Relaxed structures from a DFT study of the reaction O-H* + TiBr4 → O-TiBr3* + HBr (first ligand exchange) on hydroxylated α-Al2O3(0001), with 15.3 bridging OH per nm²

They can include metastable forms, forms that only their symmetry keeps from distorting, and reference structures, such as a clean host or a free molecule. Many lattices were held, and may come from another functional. Learned potentials proposed many of the starting structures, and made any amorphous part.

A slab (49 Al, 3 Br, 20 H, 84 O and 1 Ti atoms), relaxed in r2SCAN+rVV10 with the first 35 atoms held:
157
Lattice="12.5758 0 0 -6.2879 10.891 0 0 0 25" pbc="T T F"
Al 0.001 0 6
Al 8.085 1.556 6
Al 3.594 3.112 6
Al -0.897 4.668 6
Al 7.187 6.224 6
Al 2.696 7.78 6
Al -1.796 9.335 6
O 11.002 0.59 6.137
O 1.299 1.069 6.137
O 3.871 1.453 6.137
O 6.511 2.146 6.137
O 9.383 2.625 6.137
O -0.621 3.009 6.137
O 2.019 3.702 6.137
O 4.892 4.181 6.137
O 7.464 4.565 6.137
O -2.472 5.258 6.137
O 0.401 5.737 6.137
O 2.972 6.121 6.137
O 5.612 6.814 6.137
O -4.091 7.293 6.137
O -1.519 7.677 6.137
O 1.121 8.369 6.137
O 3.994 8.848 6.137
O 6.565 9.233 6.137
O -3.37 9.925 6.137
O -0.498 10.404 6.137
O 2.074 10.789 6.137
Al 5.391 1.038 7.002
Al 0.899 2.594 7.002
Al 8.984 4.149 7.002
Al 4.492 5.705 7.002
Al 0.001 7.261 7.002
Al -4.491 8.817 7.002
Al 3.594 10.373 7.002
Al 2.695 0.517 7.278
Al 10.779 2.074 7.28
Al 6.291 3.63 7.278
Al 1.796 5.187 7.275
Al -2.696 6.742 7.278
Al 5.393 8.3 7.278
Al 0.9 9.857 7.278
O 4.28 0.067 8.281
O 6.788 0.559 8.28
O 9.599 0.933 8.277
O -0.214 1.626 8.282
O 2.297 2.117 8.274
O 5.11 2.488 8.277
O 7.869 3.175 8.281
O 10.382 3.665 8.277
O 0.612 4.048 8.282
O 3.377 4.734 8.277
O 5.887 5.223 8.275
O 8.699 5.595 8.276
O -1.114 6.292 8.279
O 1.397 6.785 8.278
O 4.208 7.154 8.271
O 6.972 7.846 8.272
O -3.091 8.337 8.273
O -0.283 8.713 8.281
O 2.477 9.404 8.277
O 4.993 9.898 8.274
O -4.772 10.267 8.272
Al 3.6 3.107 9.134
Al 2.7 7.787 9.14
Al 8.089 1.555 9.157
Al -0.911 4.664 9.153
Al 7.188 6.223 9.151
Al -1.802 9.335 9.152
Al -6.281 10.889 9.155
Al 5.393 1.032 9.614
Al 0.891 2.582 9.606
Al 8.974 4.145 9.617
Al 4.505 5.707 9.599
Al -0.011 7.28 9.596
Al -4.493 8.817 9.605
Al 3.602 10.383 9.61
O 2.971 6.344 10.443
O 5.805 6.707 10.441
O 8.293 7.179 10.446
O 3.82 8.741 10.443
O 8.366 0.126 10.458
O 11.193 0.487 10.465
O 1.117 0.955 10.453
O 3.865 1.674 10.453
O 6.691 2.031 10.473
O 9.202 2.521 10.473
O -0.597 3.247 10.488
O 2.199 3.603 10.45
O 4.686 4.077 10.475
O 7.447 4.782 10.46
O -2.282 5.133 10.457
O 0.205 5.653 10.46
O -1.525 7.898 10.462
O 1.311 8.249 10.478
O 6.57 9.46 10.454
O -3.18 9.81 10.456
O -0.673 10.286 10.474
Al 1.782 5.208 11.255
Al 2.698 0.502 11.4
Al 10.792 2.079 11.413
Al 6.284 3.626 11.412
Al -2.728 6.722 11.368
Al 5.419 8.304 11.394
Al 0.922 9.857 11.38
Al 12.56 0.017 11.727
Al 8.067 1.58 11.73
Al 3.569 3.105 11.69
Al -0.89 4.695 11.744
Al 7.144 6.236 11.721
Al 2.75 7.819 11.709
Al -1.812 9.337 11.717
O 2.413 2.014 12.532
O 8.674 5.741 12.543
O 4.262 7.323 12.503
O 6.936 0.425 12.601
O 9.606 1.113 12.576
O -0.415 1.534 12.624
O 5.083 2.673 12.575
O 7.642 3.093 12.628
O -1.992 3.558 12.627
O 3.126 4.682 12.618
O 5.984 5.122 12.574
O -1.414 6.192 12.589
O 6.779 7.767 12.606
O -2.967 8.221 12.573
H 7.543 8.369 12.637
O -0.259 8.806 12.603
O 2.28 9.32 12.599
O 5.133 9.782 12.581
O -4.763 10.441 12.567
O -2.212 10.854 12.617
H 4.812 0.597 12.668
H 0.358 2.118 12.69
H 8.372 3.735 12.672
O 0.685 4.406 12.684
H 3.914 5.269 12.691
O 1.649 6.688 12.669
H 3.03 9.939 12.666
H -0.845 6.929 12.829
H 0.852 7.237 12.779
H 7.307 0.172 13.452
H 9.776 1.346 13.49
H 2.545 1.888 13.479
H 5.235 2.864 13.502
H -1.628 3.311 13.484
H 6.206 4.944 13.492
H 8.892 5.919 13.459
H 4.37 7.294 13.463
H -2.728 7.994 13.475
H -0.147 9.148 13.495
H 5.418 9.497 13.453
H -4.598 10.669 13.484
Ti 1.649 5.027 14.106
Br 3.648 5.999 15.338
Br 0.056 6.284 15.412
Br 1.642 3.008 15.462

A slab (49 Al, 3 Br, 20 H, 84 O and 1 Ti atoms), relaxed in r2SCAN+rVV10 with the first 35 atoms held:
157
Lattice="12.5758 0 0 -6.2879 10.891 0 0 0 25" pbc="T T F"
Al 0.001 0 6
Al 8.085 1.556 6
Al 3.594 3.112 6
Al -0.897 4.668 6
Al 7.187 6.224 6
Al 2.696 7.78 6
Al -1.796 9.335 6
O 11.002 0.59 6.137
O 1.299 1.069 6.137
O 3.871 1.453 6.137
O 6.511 2.146 6.137
O 9.383 2.625 6.137
O -0.621 3.009 6.137
O 2.019 3.702 6.137
O 4.892 4.181 6.137
O 7.464 4.565 6.137
O -2.472 5.258 6.137
O 0.401 5.737 6.137
O 2.972 6.121 6.137
O 5.612 6.814 6.137
O -4.091 7.293 6.137
O -1.519 7.677 6.137
O 1.121 8.369 6.137
O 3.994 8.848 6.137
O 6.565 9.233 6.137
O -3.37 9.925 6.137
O -0.498 10.404 6.137
O 2.074 10.789 6.137
Al 5.391 1.038 7.002
Al 0.899 2.594 7.002
Al 8.984 4.149 7.002
Al 4.492 5.705 7.002
Al 0.001 7.261 7.002
Al -4.491 8.817 7.002
Al 3.594 10.373 7.002
Al 2.695 0.516 7.28
Al 10.778 2.073 7.28
Al 6.291 3.63 7.279
Al 1.797 5.19 7.274
Al -2.695 6.744 7.278
Al 5.392 8.299 7.278
Al 0.899 9.856 7.279
O 4.274 0.07 8.283
O 6.785 0.56 8.279
O 9.597 0.932 8.279
O -0.216 1.625 8.283
O 2.294 2.116 8.279
O 5.107 2.488 8.279
O 7.872 3.175 8.282
O 10.386 3.664 8.278
O 0.614 4.044 8.281
O 3.379 4.732 8.277
O 5.892 5.221 8.274
O 8.703 5.595 8.276
O -1.113 6.292 8.275
O 1.399 6.785 8.275
O 4.211 7.154 8.27
O 6.974 7.844 8.274
O -3.093 8.34 8.272
O -0.284 8.715 8.278
O 2.476 9.405 8.275
O 4.99 9.895 8.274
O -4.776 10.269 8.276
Al 3.599 3.109 9.137
Al -0.904 4.669 9.142
Al 7.195 6.221 9.15
Al 2.701 7.79 9.147
Al 8.085 1.552 9.16
Al -1.801 9.336 9.158
Al 6.286 10.886 9.152
Al 5.389 1.034 9.616
Al 0.891 2.58 9.601
Al 8.98 4.141 9.614
Al 4.511 5.707 9.593
Al -0.01 7.283 9.601
Al -4.493 8.814 9.607
Al 3.588 10.376 9.614
O 0.216 5.639 10.448
O 2.979 6.348 10.429
O 5.813 6.697 10.439
O -1.529 7.906 10.45
O 3.802 8.738 10.446
O 8.355 0.122 10.464
O 11.186 0.478 10.467
O 1.103 0.957 10.464
O 3.854 1.683 10.464
O 6.691 2.036 10.47
O 9.205 2.518 10.476
O -0.594 3.234 10.497
O 2.2 3.606 10.456
O 4.695 4.078 10.472
O 7.461 4.782 10.461
O -2.277 5.135 10.453
O 8.304 7.18 10.454
O 1.308 8.247 10.473
O 6.559 9.448 10.453
O -3.191 9.813 10.462
O -0.688 10.296 10.471
Al 1.814 5.229 11.248
Al 2.679 0.51 11.391
Al 10.788 2.067 11.418
Al 6.294 3.625 11.407
Al -2.696 6.741 11.378
Al 5.392 8.278 11.38
Al 0.9 9.852 11.404
Al 8.064 1.574 11.735
Al 3.585 3.12 11.698
Al -0.907 4.694 11.71
Al 7.171 6.235 11.718
Al 2.683 7.801 11.734
Al -1.822 9.362 11.733
Al 6.246 10.861 11.72
O 4.237 7.303 12.482
O 4.038 0.005 12.612
O 6.927 0.443 12.598
O 9.603 1.11 12.572
O 2.354 2.071 12.556
O 5.091 2.66 12.576
O 7.652 3.096 12.627
O -1.977 3.557 12.624
O 0.711 4.359 12.644
O 3.181 4.671 12.631
O 6.014 5.118 12.579
H 3.964 5.267 12.628
O 8.713 5.753 12.551
O -1.318 6.215 12.566
H -0.623 6.89 12.639
O 6.769 7.754 12.607
O -2.946 8.22 12.6
H 7.526 8.363 12.646
O -0.276 8.862 12.556
O 2.262 9.309 12.622
O 5.111 9.743 12.581
O -4.774 10.448 12.559
H 4.788 0.622 12.668
O -0.461 1.457 12.664
H 1.049 3.446 12.728
H 8.387 3.732 12.665
O 1.633 6.604 12.66
H 3.026 9.909 12.674
H 0.378 1.899 12.833
H 4.382 7.335 13.435
H 7.244 0.174 13.465
H 9.784 1.301 13.493
H 2.553 1.945 13.496
H 5.235 2.869 13.501
H -1.651 3.335 13.501
H 6.28 4.909 13.479
H 8.894 5.97 13.467
H -2.599 7.957 13.458
H -0.071 8.945 13.49
H 5.405 9.463 13.452
H -4.578 10.603 13.485
Ti 1.744 5.532 14.112
Br 1.697 3.32 15.37
Br 3.652 6.33 15.406
Br 0.049 6.564 15.464

A slab (49 Al, 3 Br, 20 H, 84 O and 1 Ti atoms), relaxed in r2SCAN+rVV10 with the first 35 atoms held:
157
Lattice="12.5758 0 0 -6.2879 10.891 0 0 0 25" pbc="T T F"
Al 0.001 0 6
Al 8.085 1.556 6
Al 3.594 3.112 6
Al -0.897 4.668 6
Al 7.187 6.224 6
Al 2.696 7.78 6
Al -1.796 9.335 6
O 11.002 0.59 6.137
O 1.299 1.069 6.137
O 3.871 1.453 6.137
O 6.511 2.146 6.137
O 9.383 2.625 6.137
O -0.621 3.009 6.137
O 2.019 3.702 6.137
O 4.892 4.181 6.137
O 7.464 4.565 6.137
O -2.472 5.258 6.137
O 0.401 5.737 6.137
O 2.972 6.121 6.137
O 5.612 6.814 6.137
O -4.091 7.293 6.137
O -1.519 7.677 6.137
O 1.121 8.369 6.137
O 3.994 8.848 6.137
O 6.565 9.233 6.137
O -3.37 9.925 6.137
O -0.498 10.404 6.137
O 2.074 10.789 6.137
Al 5.391 1.038 7.002
Al 0.899 2.594 7.002
Al 8.984 4.149 7.002
Al 4.492 5.705 7.002
Al 0.001 7.261 7.002
Al -4.491 8.817 7.002
Al 3.594 10.373 7.002
Al 2.696 0.518 7.279
Al 10.779 2.075 7.279
Al 6.29 3.629 7.278
Al 1.796 5.187 7.276
Al -2.694 6.742 7.278
Al 5.391 8.299 7.278
Al 0.898 9.856 7.279
O 4.276 0.066 8.279
O 6.787 0.558 8.275
O 9.599 0.931 8.275
O -0.213 1.622 8.276
O 2.297 2.118 8.278
O 5.106 2.487 8.275
O 7.868 3.178 8.277
O 10.379 3.671 8.271
O 0.618 4.046 8.279
O 3.375 4.739 8.282
O 5.886 5.228 8.275
O 8.7 5.6 8.273
O -1.112 6.29 8.276
O 1.402 6.781 8.277
O 4.204 7.155 8.279
O 6.971 7.846 8.276
O -3.093 8.338 8.275
O -0.282 8.71 8.279
O 2.482 9.401 8.285
O 4.99 9.892 8.28
O -4.772 10.268 8.274
Al 0.005 0.002 9.147
Al 3.599 3.109 9.145
Al -0.903 4.664 9.146
Al 7.191 6.222 9.145
Al 2.694 7.779 9.145
Al 8.086 1.556 9.153
Al -1.798 9.334 9.156
Al 5.388 1.034 9.609
Al 0.896 2.595 9.61
Al 8.978 4.15 9.611
Al 4.494 5.701 9.599
Al -0.011 7.267 9.604
Al -4.484 8.815 9.605
Al 3.592 10.379 9.611
O -0.627 3.235 10.444
O 7.451 4.791 10.448
O 6.572 9.464 10.449
O 8.357 0.126 10.451
O 11.189 0.478 10.463
O 1.116 0.966 10.463
O 3.864 1.669 10.461
O 6.691 2.032 10.46
O 9.197 2.519 10.46
O 2.217 3.597 10.468
O 4.693 4.065 10.456
O -2.284 5.147 10.458
O 0.222 5.647 10.455
O 2.984 6.35 10.491
O 5.781 6.717 10.451
O 8.294 7.182 10.457
O -1.527 7.899 10.459
O 1.309 8.246 10.465
O 3.82 8.732 10.48
O -3.185 9.809 10.464
O -0.687 10.291 10.46
Al 1.79 5.192 11.347
Al 5.424 8.309 11.349
Al 2.696 0.503 11.398
Al 10.78 2.08 11.394
Al 6.291 3.618 11.397
Al -2.697 6.734 11.398
Al 0.892 9.865 11.382
Al 12.553 0.027 11.716
Al 8.063 1.581 11.725
Al 3.572 3.091 11.708
Al -0.909 4.688 11.712
Al 7.164 6.234 11.707
Al 2.665 7.821 11.711
Al -1.814 9.344 11.73
O 0.661 4.225 12.497
H 4.207 5.091 12.475
O 5.971 5.13 12.497
O 6.919 0.45 12.585
O 9.604 1.099 12.561
O -0.426 1.54 12.618
O 2.438 2.008 12.608
O 5.101 2.673 12.58
O 7.65 3.101 12.607
O -2.031 3.561 12.596
O 3.294 4.716 12.626
O 8.691 5.76 12.556
O -1.323 6.201 12.613
O 6.738 7.752 12.597
O -2.953 8.217 12.598
O -0.262 8.853 12.554
O 2.258 9.345 12.569
O 5.146 9.756 12.597
H 2.99 9.98 12.644
O -4.776 10.434 12.565
O -2.223 10.868 12.62
H 4.817 0.593 12.667
H 0.33 2.152 12.656
H 8.382 3.739 12.663
O 1.699 6.609 12.737
H -0.604 6.851 12.676
H 7.491 8.367 12.651
O 4.132 7.341 12.767
H 0.744 4.386 13.45
H 5.554 9.53 13.44
H 7.237 0.195 13.456
H 9.772 1.32 13.479
H 2.784 1.765 13.472
H 5.247 2.952 13.49
H -1.693 3.315 13.462
H 6.01 5.04 13.464
H 8.831 5.942 13.486
H -2.624 7.952 13.462
H 4.336 7.977 13.465
H -0.053 9.037 13.473
H -4.604 10.666 13.479
Ti 2.771 6.147 14.129
Br 4.802 5.179 15.351
Br 1.239 4.871 15.518
Br 2.759 8.126 15.526
